Simulation summary

Al3As2Sb (space group Cm)
functional: PET-OMAD-S (machine-learned potential)
bulk modulus: 60 GPa

orthorhombic lead tin titanium oxide Pb₂SnTiO₆ (space group No. 38), -0.5% biaxial strain in the (001) plane
functional: PET-OMAD-S (machine-learned potential)
volume: 13.0 Å³ per atom